B-substituted GaN in the layered hexagonal phase, kept flat, with B at 4.17% cation-site occupancy, clamped to the wurtzite phase's (0001) plane at -2% biaxial strain, one quasi-random Ga46B2N48 cell by r2SCAN+rVV10 (remark: not checked against measurements) -> energy referenced to the wurtzite film 629.4 meV per formula unit
Gd-substituted AlN in the layered hexagonal phase, kept flat, with Gd at 33.3% cation-site occupancy, clamped to the wurtzite phase's (0001) plane at 0% biaxial strain, one quasi-random Al32Gd16N48 cell by r2SCAN+rVV10 (remark: not checked against measurements) -> energy referenced to the wurtzite film 375.9 meV per formula unit